Ba2 Bi1 Cu4 Sn3 (P-4m2, tetragonal), (100) biaxial strain, ε = +2%; DFT (LDA) (remark: doubtful); density of states within about 0.2 eV of the Fermi energy 0.539 states/eV per atom
Fe1 N1 Ti2 (P6_3/mmc, hexagonal); DFT (LDA) (remark: doubtful); lowest zone-center optical phonon frequency (negative if imaginary) 44.65 cm⁻¹
Bi1 La1 Te1 (P4/nmm, tetragonal); DFT-r2SCAN; V/N 33.0 Å³ per atom
Nb1 Se6 Sn2 (C2/m, monoclinic); r2SCAN+D3(BJ); unit cell dimension a 13.92 Å; lattice constant b 3.700 Å; cell parameter along the c axis 9.112 Å; ρ_calc 5.850 g/cm^3; avg. NN distance r_NN 2.639 Å; lattice parameter β (conventional cell) 103.4 °
Rb2LiHoF6 (Fm-3m); SevenNet-l3i5 (machine-learned potential); lowest zone-center optical phonon frequency (negative if imaginary) 61.34 cm⁻¹
Hf2 S2 Se1 Te1 (Cm, monoclinic), at a pressure of 4 GPa; r2SCAN+D3(BJ); V/N 23.0 Å³ per atom
Ca2 In1 (P-62m, hexagonal); DFT-HSE06; calculated energy band gap 0.00 eV
Cr8 Ir1 (I4/mmm, tetragonal), uniaxial strain ∥ [001]: -3%; DFT-r2SCAN (remark: doubtful); energy relative to the unstrained structure 15.64 meV atom⁻¹